First-principles data

PBE+D3(BJ) gives a free-standing 2D crystal of VSe2 (space group P-3m1) (2 layers) (remark: not the ground state; doubtful) a magnetic moment per atom of 0.14 μB per atom. PET-OMat-S+D3(BJ) (machine-learned potential) predicts that a S atom occupying a Cl lattice site (S_Cl) in KCl (1 in 16) has a substitutional energy of 3.30 eV. MACE-MPA-0 (machine-learned potential) predicts that CaMgSnPBr3 (space group Pmmm) has a bulk modulus B0 of 34 GPa. LDA predicts that a Sn atom occupying a P lattice site (Sn_P) in Pd3P2S8 (space group P-3m1) (1 in 4) (remark: doubtful: it includes the strain energy of another functional's geometry) has a substitutional energy of 1.05 eV. PBE predicts that a (11-20)-oriented surface of Nb3VC2 (space group P3m1) (7.7 Å film) has a surface energy per unit area of 2.92 J/m2. PBE predicts that a (001)-oriented surface of Fe2Co3 (space group I4/mmm) (7.1 Å film) has a surface energy per unit area of 2.36 J/m2. PBE predicts that P substituting for S in wurtzite ZnS (space group P63mc) (5.56% P) (remark: doubtful) has a cell spin magnetic moment of 0.000 Bohr magnetons and a maximum atom-resolved spin moment of 0.000 Bohr magnetons. PBEsol gives a neutral Ru vacancy in YRu2Si2 (space group I4/mmm) (25-atom cell, from the pure elements) a ΔEf of 2.50 eV.